Simulation summary

Hg3Ga2S6 (C2, no. 5) by DD-r²SCANH with spin-orbit coupling => computed band gap 2.03 eV
B1 BaTe by r²SCAN+rVV10 => energy above competing phases -314 meV/atom
LiTl2In3F12 (R-3m, no. 166), (0001) surface plane, another cut by r2SCAN (remark: may be polar) => surface energy 1.17 J/m²
In2GaAlN4 (R3m), (11-23) surface by r²SCAN+rVV10 (remark: may be polar) => surface energy 2.06 J/m²
Y11Al2Ge8 (I4/mmm, no. 139) by r2SCAN => bulk modulus 76 GPa
NiIr3 (I4/mmm, no. 139) by r2SCAN => formation energy 0.01 eV per atom
LaCu16Ga8Al7Te32 (P-4), (001) surface by r2SCAN => surface energy 0.52 J/m²
CoTaTe2 (P21/c, no. 14) by r2SCAN => shear modulus 16 GPa, Young's modulus 41 GPa
Rb3Sc2AlF12 (P-1, no. 2) by r2SCAN => electronic permittivity by r2SCAN 2.12
YB3O6 (P-1) by r²SCAN+rVV10 => formation energy -2.93 eV per atom
Sc6FePd2 (P-62m) by r2SCAN => largest atomic moment 2.31 μB, magnetisation 0.05 T, size of the spin polarisation at Fermi level 15 %, lead of parallel spins over the best other order 21 meV per magnetic atom
Co2B (I4/mcm, no. 140) by r2SCAN => energy of the cheapest swap of two unlike atoms 3.96 eV
V2Mo2O11 (Cc, no. 9) by r2SCAN => magnetic moment 0.00 μB per atom
WSi2N4 (P63/mmc, no. 194) by r2SCAN => volume 10.5 Å³ per atom
V3O7 (C2, no. 5) by r2SCAN => formation energy -2.47 eV per atom; vs lab value: V3O7 (C2/c): formation enthalpy -2327.9 kJ/mol, or -2.4127 eV/atom (298 K)
OsSbP (P21/c, no. 14) by r2SCAN => volume 18.0 Å³ per atom
NiRhPt2 (P4/mmm), (102) surface by r2SCAN => work function 5.19 eV
HfW3Cl10 (C2/m, no. 12) by r²SCAN+rVV10 => formation energy -1.37 eV per atom
Hf2WC3 (P63/mmc), (10-10) surface by r2SCAN => work function 3.81 eV
Ni6IrAl6Si2 (R-3m, no. 166) by r2SCAN => magnetic moment 0.00 μB per atom
Na2MgAl10O16F2 (P3m1, no. 156) by r2SCAN => bulk modulus 118 GPa
Fe4Co3Ru (R-3m, no. 166) by r2SCAN => formation energy -0.14 eV per atom
Re2Pd3 (R-3m, no. 166) by r2SCAN => shear modulus 109 GPa, Young's modulus 288 GPa
Ti7RuRh5Hg2 (I4mm, no. 107) by r2SCAN => mean surface energy of the equilibrium shape 1.25 J/m², share of the equilibrium shape on its main form of face 52 %, flatness of the equilibrium shape 2.2, elongation of the equilibrium shape 1, sphericity of the equilibrium shape 0.80, formation energy of a 5 nm particle -0.458 eV per atom